First-principles data

HSE06@PBE predicts that a (11-20)-oriented surface of NaBiSSe [R3m] (8.2 Å film) has a calculated lowest direct bandgap of 2.472 eV.

r²SCAN gives the (11-20) surface of PdZnAl4 [R-3m] (6.2 Å film) a density of states within about 0.2 eV of the Fermi energy of 0.424 states/eV per atom.

PBE predicts that YScTa2O8 [P1] (remark: doubtful) has a hole eff. mass (directional harmonic avg.) of 3.760 m0.

optB88-vdW predicts that a lead dopant on an aluminum site in Pt2CuAl [P4/mmm] (1 in 8) has a density of states within about 0.4 eV of the Fermi energy of 0.214 states/eV per atom.

r²SCAN gives ordered Hg0.5Zn0.25Cd0.25Te [I-42m] an average volume per atom of 33.6 Å^3/atom.

optB86b-vdW predicts that a neutral vacant sulfur site in Al2S3 [R-3c] (30-atom cell, Al-rich) (remark: doubtful: it includes the strain energy of another functional's geometry) has a formation energy E_f of 1.85 eV.

PBE+D3(BJ) predicts that W2MoVS8 [Pmm2] has a density of states within about 0.4 eV of the Fermi energy of 0.235 states/eV per atom.

GW (G0W0 from PBE) gives Li9PN2 [R-3m] a calculated bandgap energy of 1.63 eV.

PBEsol gives ordered K1.5Na0.5TeO4 [P-3m1] (remark: doubtful) a hole eff. mass (directional harmonic avg.) of 2.968 m0.

PBEsol gives MgHg2Zn3O6 [C2] a ΔH_mix relative to MgZnO2 (P-4m2) and HgZnO2 (P-4m2) of 11.34 meV per atom.

PBEsol predicts that Si substituting for As in InAl2P2As [P3m1] (1 in 9) (remark: doubtful) has a total spin moment per cell of 0.479 μ_B and a maximum site-projected spin moment of 0.046 μ_B.

WC predicts that a (110)-oriented surface of Fe2PtNi [Pmmm] (8.5 Å film) has a total magnetic moment per atom of 1.66 μB per atom.